Computed values

the reaction Al(CH3)2Cl* → Al(CH3)2* + Cl* on Al-terminated Al3Ta(110) precovered with 17.9 Ta per nm² (1.4 nm² cell) was studied in r²SCAN+rVV10//rev-vdW-DF2 (remark: the same calculation in rev-vdW-DF2 missed its lab check on clean surfaces' barriers; the clean surface was searched harder than the layer; no saddle was found on the path; the clean surface's value is doubtful), where its energy of the proposed path's top less that on the clean surface, both relative to the gas equals -2.81 eV. the reaction Mo((CH3)3CN)2(N(CH3)2)2* → Mo((CH3)3CN)2(N(CH3)2)* + N(CH3)2* on Si-terminated tetragonal MoSi2(112) precovered with 3.6 I per nm² (simulation cell of 1.65 nm² in the surface plane) was studied in optB88-vdW//rev-vdW-DF2 (remark: the same calculation in rev-vdW-DF2 missed its lab check on clean surfaces' barriers; the clean surface was searched harder than the layer; no saddle was found on the path; it binds differently on the clean surface), where its energy of the proposed path's top less that on the clean surface, both relative to the gas equals 1.01 eV. the reaction Ru(dmbd)(CO)3* → Ru(CO)3* + dmbd* on Ru(10-15) precovered with 5.9 CO per nm² (1.69 nm² cell, dmbd: 2,3-dimethylbutadiene) was studied in rev-vdW-DF2 (remark: this method missed its lab check on clean surfaces' barriers; the clean surface was searched harder than the layer; no saddle was found on the path), where its energy of the proposed path's top less that on the clean surface, both relative to the gas equals 1.04 eV. the dissociation step O2(a) → 2 O(a) on Ir(211) bearing an adlayer of 1.6 EtCp per square nanometre (simulation cell of 1.82 nm² in the surface plane) was studied in optB88-vdW//rev-vdW-DF2 (remark: the same calculation in rev-vdW-DF2 missed its lab check on clean surfaces' barriers; no saddle was found on the path; the clean surface's cell may differ in width), where its energy of the proposed path's top less that on the clean surface, both relative to the gas equals -0.13 eV. Within optB88-vdW//rev-vdW-DF2, F loss from adsorbed RhF4 to give RhF3* and F* on the Al/Rh termination of RhAl(110) after preadsorption of 7.9 C atoms nm⁻² (simulation cell of 1.01 nm² in the surface plane) (remark: the same calculation in rev-vdW-DF2 missed its lab check on clean surfaces' barriers; the layer has a lower arrangement that the search missed; the surface itself rearranges; counts from the reactant's rearranged layer; may include a further rebuilding of the surface; the layer is metastable; no saddle was found on the path; further bonds break past the saddle) is found to have an energy of the proposed path's top less that on the clean surface, both relative to the gas of -2.75 eV.